Relaxed structures from a DFT study of these cases:
- an O vacancy with 2 N in place of 2 O beside it near the interface of amorphous HfO2 on amorphous SiO2
- an O vacancy near the interface of amorphous HfO2 on amorphous SiO2

They can include metastable forms and reference structures, such as a clean host or a free molecule. Learned potentials proposed many of the starting structures, and made any amorphous part.

A periodic cell (Hf40N2O147Si35, charge +3, net moment 1 μB), relaxed in r2SCAN:
224
Lattice="11 0 0 0 11 0 0 0 24.3671" pbc="T T T"
O 7.003 3.695 0.082
Hf 7.998 7.383 0.066
Si 7.946 2.37 0.157
Hf 3.243 10.781 0.22
O 0.742 8.714 0.514
O 1.142 3.285 0.595
Hf 4.303 7.63 0.862
O 6.986 1.27 0.958
O 9.273 2.803 1.041
Hf 10.547 4.654 1.091
O 6.215 8.044 1.203
O 1.552 0.297 1.272
Hf 10.756 10.36 1.257
O 8.685 5.848 1.425
O 9.003 8.735 1.368
Hf 7.216 10.098 1.454
O 3.935 0.907 1.874
O 3.331 9.284 1.916
O 9.01 0.152 1.992
Hf 2.194 2.124 2.054
O 0.619 5.909 2.265
O 4.153 3.416 2.492
O 3.426 6.74 2.467
Hf 5.631 1.992 2.634
O 5.786 10.817 2.942
O 0.173 1.569 2.961
O 7.352 3.054 2.964
O 0.192 9.201 2.963
Hf 9.207 1.915 3.063
Hf 7.877 5.015 3.119
O 9.791 4.163 3.195
Hf 1.659 7.743 3.185
O 7.508 9.181 3.286
Hf 9.321 8.364 3.37
O 1.602 3.544 3.509
Hf 3.713 10.488 3.508
Hf 3.986 5.126 3.621
O 5.961 5.553 3.606
O 2.511 1.016 3.915
Hf 0.36 5.09 4.232
O 8.328 6.714 4.271
O 8.145 0.645 4.377
O 10.933 7.205 4.371
O 2.763 8.796 4.515
O 5.351 1.753 4.596
O 2.191 6.023 4.606
Hf 6.668 10.17 4.828
Hf 1.05 1.957 4.935
O 9.947 2.34 5.16
O 3.863 3.947 5.322
O 9.206 9.157 5.306
O 4.662 10.274 5.292
O 7.585 4.47 5.446
O 6.153 8.259 5.466
Hf 6.576 6.29 5.617
O 4.499 6.36 5.566
O 0.229 0.188 5.66
O 1.263 3.882 5.805
O 10.158 5.347 5.884
Hf 9.152 0.421 6.108
Hf 9.835 7.38 6.144
Hf 4.431 2.267 6.249
Hf 4.166 8.429 6.157
Hf 9.084 3.694 6.488
O 2.436 1.628 6.569
Hf 2.813 5.275 6.569
O 7.237 10.76 6.725
O 8.097 6.842 7.051
O 8.397 1.929 7.234
O 0.358 8.222 7.163
Hf 0.807 10.248 7.264
O 2.688 9.61 7.501
O 4.814 0.563 7.553
O 5.823 2.825 7.648
O 3.321 7.014 7.56
O 0.162 3.202 7.739
O 1.143 5.732 7.762
O 9.818 10.432 7.83
O 5.092 8.83 7.936
O 3.399 3.8 7.952
O 5.831 5.78 8.138
Hf 6.803 1.035 8.29
Hf 1.908 2.303 8.449
O 8.981 4.442 8.358
Hf 1.718 7.585 8.643
O 0.883 0.581 8.795
Hf 7.782 6.042 8.923
Hf 4.048 10.291 9.08
Hf 10.909 4.742 9.157
O 3.459 1.311 9.418
Hf 5.068 4.063 9.354
Hf 4.94 7.38 9.371
O 6.134 10.492 9.577
O 8.43 1.108 9.713
O 0.5 8.997 9.743
O 9.648 6.449 9.801
O 6.967 7.607 9.841
O 3.221 8.486 9.761
Hf 10.119 10.809 9.85
O 5.967 2.251 10.141
O 1.362 3.509 10.117
O 3.941 5.807 10.067
O 6.962 4.603 10.177
O 1.137 6.27 10.159
Hf 7.997 2.884 10.678
O 9.154 9.22 10.738
O 9.884 3.689 10.814
Hf 10.67 7.663 11.007
Hf 7.141 9.385 10.975
O 3.883 3.678 11.1
O 10.739 0.891 11.343
O 5.174 8.415 11.341
O 4.013 10.665 11.252
Hf 4.231 1.745 11.461
Hf 2.572 5.361 11.632
Hf 0.387 2.667 11.759
O 7.299 10.89 12.223
Si 4.235 9.404 12.254
O 2.344 1.713 12.368
O 1.204 6.987 12.366
O 7.842 2.445 12.523
O 1.167 4.311 12.851
N 7.281 8.152 12.885
O 2.833 8.983 12.9
O 5.425 1.601 12.986
N 9.887 7.383 13.044
Si 6.986 1.192 13.133
O 3.65 6.023 13.124
Si 8.369 6.998 13.403
O 5.194 9.756 13.544
Si 0.423 7.056 13.797
Si 1.806 1.402 13.903
O 0.442 2.319 13.891
O 7.816 5.734 14.14
O 1.407 10.862 14.068
Si 6.237 8.714 14.192
Si 2.074 9.412 14.283
O 9.655 3.952 14.352
Si 0.317 4.098 14.455
Si 4.45 6.07 14.521
O 7.455 0.93 14.647
O 5.51 7.333 14.571
O 0.902 8.361 14.602
O 5.176 4.628 14.695
O 0.454 5.757 14.689
O 2.896 1.894 14.95
Si 8.495 4.655 15.221
O 7.313 9.366 15.213
O 3.145 9.436 15.461
O 7.294 3.77 15.846
Si 7.869 10.845 15.751
O 3.575 6.301 15.872
O 0.729 3.732 15.988
Si 5.674 3.852 16.046
O 9.446 10.943 16.114
O 5.066 2.364 16.241
O 9.132 5.571 16.375
Si 3.534 1.893 16.453
O 0.544 1.286 16.978
Si 3.492 9.885 16.967
O 3.301 0.466 17.134
O 7.162 0.138 17.155
O 5.062 9.688 17.178
Si 1.061 2.823 17.271
O 5.079 4.693 17.311
Si 10.152 0.585 17.446
O 2.676 2.89 17.392
Si 4.227 6.084 17.358
O 5.345 7.194 17.691
Si 9.049 5.716 17.985
O 2.624 8.994 17.974
Si 6.255 10.215 18.101
O 9.298 1.762 18.19
O 7.702 6.43 18.4
O 3.076 6.361 18.463
O 10.306 6.593 18.467
O 7.031 8.909 18.65
O 10.338 10.441 18.574
O 0.366 3.292 18.662
O 8.942 4.279 18.678
Si 6.513 7.386 18.783
Si 9.818 3.013 19.092
Si 2.682 7.827 19.094
O 5.867 0.116 19.378
O 1.252 7.722 19.774
Si 10.727 7.255 19.873
Si 9.825 10.159 20.089
O 3.755 8.328 20.217
O 6.011 7.029 20.284
O 9.846 8.557 20.28
O 8.337 10.719 20.376
Si 6.898 0.425 20.583
O 7.095 2.013 20.727
O 9.6 2.772 20.69
O 10.519 6.147 21.052
O 10.834 10.914 21.127
Si 4.75 7.492 21.183
Si 8.241 2.769 21.578
O 3.878 6.251 21.738
O 6.199 10.888 21.937
O 7.712 4.248 21.959
O 5.349 8.415 22.402
Si 0.36 0.352 22.576
O 0.927 1.888 22.599
Si 10.656 6.576 22.605
O 1.023 7.508 22.59
O 5.134 4.192 22.716
O 2.52 4.132 22.814
Si 3.822 5.126 22.907
O 1.668 10.309 22.933
O 8.414 1.984 23.016
Si 6.067 9.732 23.016
Si 6.639 4.601 23.126
O 9.408 7.441 23.107
Si 1.895 2.819 23.518
O 6.762 6.139 23.53
Si 1.548 8.698 23.501
O 10.761 5.335 23.657
O 10.365 0.039 23.786
O 7.468 9.389 23.775
O 3.134 8.667 23.858
O 3.023 1.823 24.143
O 3.899 5.93 24.31
O 5.218 10.296 24.312

A periodic cell (Hf40N2O147Si35, charge +4), relaxed in r2SCAN:
224
Lattice="11 0 0 0 11 0 0 0 24.3671" pbc="T T T"
Hf 7.97 7.387 0.032
Si 7.919 2.362 0.141
O 6.982 3.697 0.08
Hf 3.209 10.767 0.223
O 0.692 8.673 0.468
O 1.125 3.272 0.616
O 6.961 1.257 0.938
Hf 4.265 7.591 0.901
O 9.255 2.797 1.017
Hf 10.514 4.644 1.054
O 6.177 8.043 1.215
Hf 10.719 10.309 1.215
O 1.5 0.277 1.266
O 8.668 5.819 1.347
O 8.971 8.717 1.362
Hf 7.196 10.095 1.45
O 3.883 0.871 1.889
O 3.26 9.228 1.944
O 9.003 0.153 1.964
Hf 2.144 2.096 2.086
O 0.581 5.877 2.288
O 4.099 3.363 2.523
O 3.379 6.691 2.511
Hf 5.603 1.958 2.643
O 7.324 3.019 2.933
O 0.178 9.17 2.935
O 5.757 10.808 2.921
O 0.178 1.579 2.979
Hf 9.212 1.911 3.045
Hf 7.823 4.985 3.015
O 9.745 4.151 3.159
Hf 1.647 7.741 3.21
O 7.519 9.224 3.302
Hf 9.301 8.344 3.368
O 5.914 5.526 3.547
Hf 3.676 10.452 3.509
O 1.591 3.515 3.632
Hf 3.945 5.062 3.655
O 2.49 0.981 3.938
Hf 0.32 5.061 4.201
O 8.278 6.684 4.158
O 8.17 0.652 4.37
O 10.934 7.192 4.384
O 5.396 1.711 4.625
O 2.726 8.759 4.559
O 2.156 5.929 4.695
Hf 6.644 10.22 4.823
Hf 1.074 1.937 4.984
O 9.961 2.378 5.147
O 9.236 9.105 5.31
O 4.638 10.245 5.262
O 3.839 3.91 5.379
O 7.519 4.459 5.37
O 6.166 8.283 5.44
Hf 6.601 6.319 5.513
O 0.227 0.172 5.645
O 4.518 6.354 5.567
O 10.126 5.333 5.834
Hf 9.162 0.417 6.109
O 1.17 3.789 6.145
Hf 9.899 7.391 6.168
Hf 4.202 8.429 6.163
Hf 4.511 2.218 6.314
Hf 8.996 3.712 6.405
O 2.468 1.567 6.612
Hf 2.86 5.286 6.605
O 7.281 10.767 6.703
O 8.113 6.808 7.001
O 8.453 1.936 7.242
O 0.405 8.264 7.177
O 0.38 3.356 7.326
Hf 0.831 10.299 7.275
O 4.889 0.612 7.594
O 5.92 2.92 7.64
O 3.38 7.003 7.604
O 2.696 9.604 7.568
O 1.144 5.809 7.752
O 9.832 10.402 7.826
O 5.137 8.823 7.925
O 3.439 3.802 8.009
O 5.856 5.787 8.193
Hf 6.797 1.053 8.261
O 9.105 4.466 8.293
Hf 2.05 2.257 8.51
Hf 1.786 7.666 8.648
O 0.779 0.701 8.753
Hf 7.817 6.036 8.889
Hf 10.955 4.861 9.125
Hf 4.159 10.362 9.051
Hf 5.118 4.079 9.363
Hf 5 7.395 9.373
O 3.373 1.292 9.569
O 6.209 10.474 9.577
O 8.442 1.121 9.72
O 9.703 6.49 9.766
O 7.032 7.603 9.842
O 3.306 8.53 9.784
O 0.553 9.05 9.758
Hf 10.108 10.854 9.84
O 1.262 3.486 9.991
O 4.002 5.836 10.115
O 5.949 2.266 10.168
O 7.04 4.59 10.156
O 1.189 6.314 10.165
Hf 8.013 2.869 10.714
O 9.869 3.732 10.827
O 9.196 9.237 10.756
Hf 10.706 7.713 10.993
Hf 7.187 9.375 11.001
O 3.832 3.696 11.112
O 4.137 10.677 11.274
O 10.729 0.923 11.353
O 5.212 8.388 11.385
Hf 4.222 1.766 11.509
Hf 0.378 2.701 11.728
Hf 2.641 5.406 11.652
O 7.297 10.907 12.231
Si 4.276 9.417 12.279
O 2.332 1.715 12.375
O 1.214 7.031 12.38
O 7.848 2.45 12.566
O 1.178 4.339 12.826
N 7.304 8.164 12.888
O 2.843 9.033 12.894
O 5.428 1.615 13.036
N 9.884 7.354 13.027
Si 6.984 1.2 13.167
O 3.676 6.083 13.153
Si 8.343 6.968 13.357
O 5.219 9.737 13.587
Si 0.424 7.078 13.805
Si 1.794 1.415 13.906
O 0.443 2.353 13.885
O 7.811 5.665 14.037
O 1.382 10.879 14.081
Si 6.279 8.697 14.209
Si 2.074 9.44 14.28
O 9.661 3.946 14.384
Si 0.32 4.089 14.447
Si 4.474 6.085 14.551
O 5.563 7.318 14.627
O 0.898 8.382 14.604
O 7.461 0.903 14.67
O 5.164 4.625 14.703
O 0.427 5.762 14.677
O 2.888 1.895 14.957
Si 8.472 4.66 15.201
O 7.352 9.341 15.239
O 3.142 9.445 15.459
O 7.289 3.767 15.84
Si 7.895 10.822 15.769
O 3.581 6.314 15.888
O 0.753 3.756 15.986
Si 5.67 3.846 16.05
O 9.473 10.943 16.111
O 5.07 2.355 16.24
O 9.048 5.659 16.324
Si 3.538 1.888 16.454
O 0.556 1.306 16.966
Si 3.498 9.88 16.967
O 3.312 0.462 17.14
O 7.195 0.097 17.18
O 5.071 9.68 17.173
Si 1.076 2.838 17.276
O 5.077 4.686 17.316
Si 10.172 0.59 17.443
O 2.689 2.893 17.396
Si 4.223 6.074 17.378
O 5.34 7.184 17.716
Si 9.023 5.739 17.946
O 2.633 8.982 17.968
Si 6.256 10.197 18.119
O 9.313 1.755 18.192
O 10.277 6.62 18.427
O 3.064 6.349 18.473
O 7.681 6.406 18.451
O 8.959 4.273 18.574
O 10.36 10.441 18.565
O 0.376 3.298 18.664
O 7.01 8.892 18.697
Si 6.495 7.369 18.826
Si 9.819 3.027 19.073
Si 2.667 7.819 19.093
O 5.857 0.117 19.377
O 1.225 7.723 19.745
Si 10.699 7.261 19.845
Si 9.82 10.167 20.076
O 3.727 8.315 20.227
O 5.976 7.001 20.314
O 9.823 8.564 20.261
O 8.336 10.74 20.355
Si 6.893 0.436 20.579
O 7.082 2.026 20.708
O 9.575 2.822 20.669
O 10.49 6.146 21.016
O 10.837 10.915 21.108
Si 4.715 7.485 21.205
Si 8.22 2.789 21.563
O 3.841 6.253 21.773
O 6.201 10.898 21.936
O 7.683 4.262 21.954
O 5.319 8.431 22.397
O 1.01 7.497 22.546
Si 0.352 0.339 22.564
O 0.903 1.878 22.611
Si 10.644 6.563 22.573
O 5.106 4.183 22.717
O 2.495 4.115 22.829
Si 3.793 5.111 22.926
O 1.659 10.292 22.928
O 8.393 1.995 22.996
Si 6.035 9.744 23.014
Si 6.609 4.603 23.124
O 9.389 7.416 23.085
Si 1.875 2.802 23.534
O 6.713 6.143 23.528
Si 1.535 8.672 23.479
O 10.767 5.322 23.623
O 10.334 0.01 23.752
O 7.434 9.387 23.774
O 3.112 8.635 23.879
O 2.999 1.797 24.148
O 3.872 5.897 24.34
O 5.183 10.308 24.305

A periodic cell (Hf40N2O147Si35, charge +3, net moment 1 μB), relaxed in r2SCAN:
224
Lattice="11 0 0 0 11 0 0 0 24.3671" pbc="T T T"
Hf 7.958 7.444 0.006
Si 7.952 2.446 0.129
O 6.973 3.758 0.074
Hf 3.194 10.8 0.229
O 0.729 8.675 0.441
O 1.102 3.358 0.554
O 7.009 1.304 0.881
Hf 4.266 7.638 0.901
O 9.268 2.89 1.022
Hf 10.539 4.75 1.062
O 6.178 8.116 1.198
Hf 10.723 10.297 1.165
O 1.466 0.316 1.305
O 8.654 5.863 1.283
O 8.978 8.754 1.339
Hf 7.232 10.159 1.44
O 9.071 0.226 1.945
O 3.876 0.921 1.857
O 3.311 9.31 1.879
Hf 2.167 2.207 2.036
O 0.539 6.017 2.285
O 4.133 3.386 2.404
O 3.357 6.753 2.49
Hf 5.618 1.991 2.584
O 7.342 3.038 2.897
Hf 7.777 5.015 2.934
O 0.15 9.173 2.916
O 5.776 10.864 2.859
O 0.224 1.828 3.011
Hf 9.236 1.988 3.035
O 9.73 4.263 3.172
Hf 1.6 7.726 3.193
O 7.556 9.291 3.284
O 1.769 3.784 3.387
Hf 9.301 8.357 3.374
O 5.819 5.513 3.459
Hf 3.62 10.546 3.478
Hf 3.758 5.017 3.575
O 2.536 1.164 3.956
O 8.204 6.71 4.055
O 8.171 0.699 4.332
Hf 0.302 5.125 4.29
O 10.845 7.212 4.464
O 2.647 8.878 4.482
O 5.367 1.773 4.56
O 2.111 6.119 4.649
Hf 6.619 10.253 4.781
Hf 1.072 2.136 4.975
O 9.917 2.463 5.173
O 4.626 10.279 5.162
O 7.449 4.489 5.305
Hf 6.467 6.36 5.318
O 6.095 8.322 5.332
O 9.254 9.126 5.33
O 3.817 4.018 5.369
O 0.232 0.309 5.598
O 4.452 6.402 5.643
O 1.177 4.005 5.832
O 10.059 5.383 5.977
Hf 9.162 0.495 6.057
Hf 4.073 8.454 6.073
Hf 4.41 2.276 6.207
Hf 9.78 7.396 6.252
Hf 8.877 3.764 6.402
O 2.397 1.76 6.627
Hf 2.668 5.282 6.619
O 7.279 10.733 6.666
O 7.892 6.737 6.934
Hf 0.821 10.126 7.046
O 8.302 1.959 7.137
O 2.773 9.85 7.114
O 0.345 8.126 7.307
O 4.838 0.673 7.429
O 5.839 2.956 7.561
O 3.061 7.124 7.572
O 9.862 10.462 7.738
O 4.977 8.855 7.86
O 3.29 3.815 8.047
Hf 6.716 1.05 8.142
O 1.082 5.615 8.11
O 0.008 2.988 8.193
O 8.755 4.34 8.375
O 5.477 5.769 8.407
Hf 1.826 2.279 8.522
O 1.091 0.31 8.671
Hf 3.846 10.485 8.743
Hf 7.544 6.007 8.809
Hf 1.589 7.418 9.055
Hf 5.044 3.918 9.239
Hf 10.686 4.666 9.254
Hf 4.657 7.488 9.279
O 6.787 7.758 9.528
O 5.965 10.574 9.514
O 8.407 1.083 9.603
O 3.352 1.349 9.642
O 9.385 6.501 9.553
O 3.041 8.812 9.629
Hf 10.178 10.825 9.7
O 0.261 8.864 9.914
O 5.962 2.211 10.069
O 3.2 6.272 10.118
O 6.877 4.597 10.201
O 1.309 3.566 10.387
Hf 7.966 2.857 10.506
O 8.939 9.455 10.609
O 0.675 6.27 10.653
Hf 6.943 9.364 10.658
O 9.765 3.732 10.911
O 3.933 3.802 11.01
Hf 10.051 7.711 10.982
O 10.882 0.93 11.153
O 5.131 8.409 11.294
Hf 4.176 1.753 11.511
Hf 2.353 5.088 11.479
O 4.141 10.74 11.711
Hf 0.201 2.67 11.912
N 7.826 7.46 12.017
O 8.12 2.178 12.335
Si 4.321 9.312 12.404
O 2.37 1.933 12.518
O 7.26 10.64 12.649
O 5.594 1.752 12.916
O 10.573 7.592 12.917
O 0.759 4.403 13.004
O 2.922 8.775 13.021
Si 7.091 1.285 13.174
O 3.031 5.713 13.237
Si 7.054 6.436 13.197
O 5.49 6.342 13.33
N 7.667 8.025 13.314
O 5.347 9.339 13.708
O 7.905 5.286 13.829
Si 6.935 9.502 13.821
O 1.475 10.821 13.925
Si 1.815 1.407 13.988
O 0.409 2.247 14.015
Si 4.276 5.677 14.235
Si 0.318 7.186 14.221
Si 2.209 9.446 14.33
Si 0.231 4.105 14.591
O 4.81 4.202 14.649
O 7.51 1.222 14.724
O 9.639 3.773 14.824
O 0.168 5.829 14.925
O 1.14 8.345 14.892
O 2.868 1.746 15.133
O 7.628 9.734 15.226
Si 8.37 4.638 15.266
O 3.282 9.727 15.461
O 4.022 6.508 15.605
O 7.153 3.754 15.825
Si 8.014 0.194 15.868
Si 5.553 3.709 16.026
O 0.992 3.842 15.998
O 9.581 0.328 16.164
O 8.701 5.843 16.299
O 5.085 2.213 16.389
Si 3.53 1.842 16.623
Si 3.57 9.957 17.029
O 0.685 1.459 17.114
O 5.061 4.698 17.203
Si 4.453 6.194 17.164
O 7.252 0.289 17.26
O 5.138 9.75 17.252
O 3.303 0.482 17.422
Si 1.195 2.999 17.36
O 2.799 2.97 17.516
Si 10.312 0.736 17.562
O 5.652 7.175 17.569
Si 9.001 5.809 17.906
O 2.622 8.981 17.86
Si 6.354 10.282 18.147
O 3.248 6.456 18.205
O 9.011 4.272 18.345
O 10.343 6.607 18.306
O 9.475 1.8 18.442
O 10.44 10.447 18.518
O 7.149 8.962 18.637
O 0.461 3.528 18.702
O 7.849 6.459 18.77
Si 6.62 7.447 18.833
Si 2.726 7.808 18.964
Si 9.914 3.201 19.119
O 5.952 0.135 19.447
O 1.316 7.548 19.626
Si 10.761 7.222 19.754
Si 9.916 10.17 20.04
O 3.717 8.359 20.128
O 9.958 8.566 20.179
O 5.952 7.113 20.26
O 8.431 10.723 20.363
Si 7.029 0.497 20.601
O 7.266 2.087 20.644
O 9.649 3.153 20.716
O 10.499 6.154 20.96
O 10.925 10.941 21.06
Si 4.703 7.589 21.159
Si 8.28 2.943 21.564
O 3.856 6.351 21.762
O 7.627 4.367 21.947
O 6.335 0.055 21.984
O 5.32 8.595 22.285
Si 0.381 0.369 22.539
Si 10.618 6.624 22.517
O 0.968 7.591 22.464
O 0.908 1.917 22.57
O 5.074 4.244 22.714
O 2.481 4.172 22.769
Si 3.767 5.187 22.903
O 1.688 10.335 22.925
O 8.47 2.139 22.983
O 9.331 7.452 22.997
Si 6.05 9.856 22.989
Si 6.567 4.676 23.136
Si 1.559 8.698 23.443
Si 1.858 2.865 23.498
O 6.642 6.219 23.543
O 10.773 5.427 23.613
O 10.343 0.015 23.698
O 3.134 8.648 23.833
O 7.427 9.445 23.765
O 2.959 1.86 24.155
O 5.159 10.409 24.243
O 3.819 5.949 24.326

A periodic cell (Hf40N2O147Si35, charge +3, net moment 1 μB), relaxed in r2SCAN:
224
Lattice="11 0 0 0 11 0 0 0 24.3671" pbc="T T T"
Hf 7.975 7.41 0.057
Si 7.974 2.398 0.211
Hf 3.2 10.836 0.151
O 7.033 3.734 0.251
O 0.608 8.725 0.316
O 1.164 3.338 0.531
Hf 4.289 7.7 0.791
O 7.014 1.266 0.952
O 9.335 2.824 1.028
Hf 10.623 4.745 1.051
O 1.534 0.308 1.241
O 6.206 8.13 1.21
Hf 10.754 10.338 1.177
O 8.748 5.875 1.344
O 8.989 8.742 1.335
Hf 7.242 10.113 1.454
O 3.933 0.919 1.805
O 3.268 9.255 1.887
O 9.072 0.182 1.969
Hf 2.208 2.171 2.013
O 0.688 5.97 2.229
O 4.233 3.412 2.443
O 3.506 6.743 2.423
Hf 5.679 1.987 2.6
O 7.417 3.031 2.946
O 0.244 9.143 2.856
O 5.785 10.807 2.869
O 0.27 1.678 2.961
Hf 9.3 1.949 3.037
Hf 7.916 5.001 3.015
Hf 1.729 7.724 3.149
O 9.854 4.227 3.157
Hf 9.375 8.354 3.347
O 7.596 9.257 3.304
O 1.724 3.643 3.384
Hf 3.705 10.505 3.446
O 6.001 5.53 3.529
Hf 4.004 5.104 3.587
O 2.618 1.108 3.915
O 8.347 6.71 4.156
O 8.223 0.683 4.337
Hf 0.444 5.088 4.253
O 10.973 7.184 4.367
O 2.74 8.832 4.52
O 5.476 1.683 4.572
O 2.251 6.067 4.587
Hf 6.671 10.249 4.788
Hf 1.167 2.105 4.925
O 10.026 2.43 5.149
O 4.664 10.26 5.2
O 3.934 3.928 5.306
O 9.381 9.148 5.268
O 7.639 4.484 5.357
O 6.199 8.291 5.384
O 0.313 0.277 5.54
Hf 6.626 6.322 5.48
O 4.556 6.36 5.5
O 1.313 3.96 5.818
Hf 9.245 0.442 6.035
O 10.23 5.368 5.958
Hf 4.213 8.415 6.07
Hf 4.504 2.203 6.207
Hf 9.944 7.399 6.151
Hf 9.082 3.735 6.423
Hf 2.832 5.204 6.541
O 2.471 1.655 6.597
O 7.364 10.727 6.651
O 8.148 6.824 6.952
Hf 0.924 10.201 7.044
O 0.527 8.154 7.141
O 8.465 1.938 7.167
O 5.954 2.938 7.436
O 4.886 0.629 7.545
O 3.423 7.004 7.539
O 2.796 9.579 7.461
O 9.969 10.388 7.7
O 5.199 8.865 7.84
O 3.468 3.751 7.974
O 1.329 5.691 8.022
O 5.939 5.809 8.043
Hf 6.819 1.074 8.136
O 0.206 3.089 8.158
O 8.971 4.323 8.408
Hf 1.979 2.269 8.48
O 1.072 0.454 8.596
Hf 1.869 7.613 8.69
Hf 7.87 6.031 8.803
Hf 4.072 10.384 8.945
Hf 5.27 4.003 9.168
Hf 10.971 4.71 9.244
Hf 5.07 7.424 9.2
O 9.794 6.566 9.41
O 8.5 0.978 9.582
O 3.382 1.258 9.645
O 6.15 10.547 9.561
O 7.129 7.714 9.702
O 0.628 9.075 9.7
Hf 10.309 10.888 9.672
O 3.427 8.513 9.755
O 6.226 2.28 9.859
O 4.116 5.822 9.973
O 7.05 4.664 10.135
Hf 8.194 2.899 10.362
O 1.478 3.74 10.446
O 1.299 6.511 10.463
Hf 7.195 9.447 10.727
O 9.218 9.352 10.699
Hf 10.568 7.755 10.756
O 10.916 1.218 10.929
O 4.132 3.591 10.925
O 9.91 3.889 10.892
Hf 2.787 5.136 11.234
O 5.49 8.404 11.414
O 4.09 10.572 11.434
Hf 4.077 1.667 11.527
Hf 0.267 2.8 12.055
O 8.144 2.2 12.189
Si 4.38 9.243 12.316
O 2.361 2.007 12.515
O 10.363 6.978 12.515
O 7.351 10.596 12.669
O 5.614 1.601 12.775
O 3.038 8.554 12.928
Si 7.151 1.302 13.053
O 3.187 5.523 13.123
O 0.499 4.31 13.445
O 0.19 1.658 13.72
N 7.734 8.047 13.714
O 5.254 9.522 13.696
O 2.042 10.748 13.841
Si 1.73 1.317 13.921
O 5.384 6.631 13.938
Si 6.941 6.567 13.91
Si 6.834 9.57 13.903
Si 10.491 7.445 14.044
O 7.686 5.207 14.073
N 9.007 8.396 14.111
O 0.715 8.483 14.218
Si 2.166 9.186 14.184
Si 4.119 5.61 14.412
O 7.555 1.408 14.6
O 4.821 4.202 14.778
Si 10.95 4.604 14.924
O 10.641 6.21 15.044
O 2.541 2.05 15.095
O 9.522 3.818 15.226
O 7.302 9.996 15.341
Si 8.135 4.526 15.543
O 2.919 9.075 15.599
O 3.533 6.247 15.778
Si 7.865 0.431 15.851
O 6.977 3.57 16.096
O 9.414 0.386 16.213
Si 5.363 3.641 16.223
O 0.837 4.228 16.218
O 4.755 2.175 16.487
O 8.243 5.84 16.486
Si 3.167 1.847 16.578
Si 3.381 9.87 16.934
O 2.789 0.358 17.019
O 4.97 10.089 16.963
O 0.398 1.706 17.073
O 7.049 0.671 17.204
Si 4.201 6.161 17.286
O 4.907 4.698 17.364
O 5.382 7.27 17.386
Si 0.965 3.185 17.454
Si 10.122 0.869 17.586
O 2.552 2.931 17.617
Si 6.171 10.525 17.933
Si 8.615 5.881 18.082
O 2.89 9.07 18.213
O 6.997 9.148 18.218
O 9.973 6.682 18.347
O 9.248 1.91 18.465
O 3.173 6.475 18.488
O 10.344 10.593 18.55
O 8.675 4.375 18.608
Si 6.348 7.724 18.62
O 0.204 3.661 18.805
O 7.453 6.613 18.871
Si 9.673 3.274 19.218
Si 2.588 7.843 19.194
O 5.763 0.166 19.355
O 1.035 7.685 19.385
Si 10.538 7.301 19.734
O 5.603 7.778 20.032
Si 9.757 10.252 20.035
O 9.769 8.65 20.197
O 8.24 10.751 20.27
Si 6.816 0.452 20.554
O 3.207 8.232 20.65
O 7.024 2.038 20.753
O 9.449 3.1 20.808
O 10.413 6.203 20.934
O 10.712 0.021 21.097
Si 4.572 7.6 21.246
Si 8.081 2.877 21.644
O 4.175 6.085 21.637
O 6.127 10.839 21.878
O 7.464 4.309 22.061
O 0.937 7.602 22.399
Si 0.293 0.432 22.534
O 0.862 1.964 22.527
Si 10.598 6.625 22.501
O 5.274 8.383 22.507
O 2.464 4.166 22.696
O 1.601 10.384 22.829
Si 3.772 5.133 22.9
O 8.334 2.057 23.035
O 9.29 7.407 23
Si 6.029 9.741 23.022
O 5.01 4.102 23.064
Si 6.511 4.612 23.338
Si 1.863 2.861 23.442
Si 1.486 8.761 23.355
O 10.799 5.424 23.588
O 6.592 6.155 23.732
O 7.448 9.419 23.743
O 10.317 0.135 23.757
O 3.051 8.754 23.8
O 2.986 1.839 24.035
O 3.664 6.085 24.192
O 5.173 10.321 24.291
